DFT results

r²SCAN predicts that the neutral yttrium vacancy (5-fold site) in rhombohedral Y8GeSe3S3 (R-3m) (supercell size: 30 atoms, reference: pure elements) has a defect formation energy of 2.29 eV.
r2SCAN+SOC gives a neutral Ba vacancy in BaPd2SnSb (P4/nmm) (30-atom cell, from the pure elements) (remark: doubtful: it includes the strain energy of another functional's geometry) a defect formation energy of 4.00 eV.
r²SCAN gives a neutral native carbon interstitial in hexagonal SnAuZr4C2 (P-6m2) (supercell size: 32 atoms, reference: pure elements) a defect formation energy of 0.99 eV.
MS-PBEl gives the neutral tungsten vacancy (next to 4 Ti and 4 W) in trigonal W2TaTi (P-3m1) (supercell size: 36 atoms, reference: pure elements) (remark: doubtful: it includes the strain energy of another functional's geometry) a defect formation energy of 3.78 eV.
rVV10 gives a neutral S vacancy (next to 2 Cr and 1 Ta) in Ta2CrS6 (C2/m) (36-atom cell, from the pure elements) a defect formation energy of 2.49 eV.
r²SCAN gives a neutral La vacancy (site 2 of 3) in La6OsI10 (P-1) (34-atom cell, from the pure elements) a defect formation energy of 2.39 eV.
HSE06 gives neutral hydrogen at an interstitial site in monoclinic Bi2Ba2S5 (C2/m) (supercell size: 36 atoms, reference: pure elements) (remark: doubtful: it includes the strain energy of another functional's geometry) a defect formation energy of 1.26 eV.
SCAN gives the neutral calcium vacancy in tetragonal AlGa3Ca (I4mm) (supercell size: 25 atoms, reference: pure elements) (remark: doubtful: it includes the strain energy of another functional's geometry) a defect formation energy of 2.65 eV.
r²SCAN gives the neutral selenium vacancy in orthorhombic ordered Cd0.5Zn0.5S0.75Se0.25 (Amm2) (supercell size: 32 atoms, reference: pure elements) a defect formation energy of 2.76 eV.
r²SCAN gives a neutral vanadium-on-rhodium antisite (site 3 of 3) in orthorhombic Rh5V3 (Amm2) (Rh-rich case, periodic cell with 32 atoms) a defect formation energy of 1.94 eV.
HSE06 gives a neutral O vacancy in SrRuO3 (R-3c) (30-atom cell, from the pure elements) (remark: doubtful: it includes the strain energy of another functional's geometry) a defect formation energy of 3.42 eV.
rev-vdW-DF2 predicts that the neutral strontium vacancy in tetragonal Zn2SrGeSi (I4mm) (supercell size: 25 atoms, reference: pure elements) (remark: doubtful: it includes the strain energy of another functional's geometry) has a defect formation energy of 2.75 eV.
r2SCAN+D3(BJ) predicts that a neutral native oxygen interstitial in orthorhombic lithium orthoniobate (Pmn2_1) (supercell size: 32 atoms, reference: pure elements) has a defect formation energy of 1.19 eV.
SevenNet-0+D3(BJ) (machine-learned potential) predicts that a neutral Li vacancy in Li2HfBr6 (P-31m) (27-atom cell, from the pure elements) has a defect formation energy of 2.90 eV.
rVV10 gives a neutral S vacancy (site 7 of 10) in TaMo4S10 (Cm) (30-atom cell, from the pure elements) a defect formation energy of 3.01 eV.
r2SCAN+SOC gives a neutral In vacancy (site 6 of 6) in In2AsSb (Pm) (24-atom cell, from the pure elements) a defect formation energy of 3.28 eV.